DFT results

formula, symmetry, system, theory, PKA kinetic energy at t = 2.23 fs [eV], PKA kinetic energy at t = 3.14 fs [eV], PKA kinetic energy at t = 4.56 fs [eV], PKA kinetic energy at t = 7.15 fs [eV], PKA kinetic energy at t = 10.5 fs [eV], PKA kinetic energy at t = 15.46 fs [eV]
boron nitride (BN), F-43m, "boron recoil atom, 184-atom simulation box at 0 K, one trajectory at recoil energy 35.7 eV, 4 bonded N neighbours, knock-on direction tilted approx. 3° from [100] and 53° from the direction towards one of them, B atom 3.6 Å forward along the recoil axis and 0.2 Å off it", r2SCAN molecular dynamics, 31.41, 28.68, 25.63, 22.50, 15.36, 1.19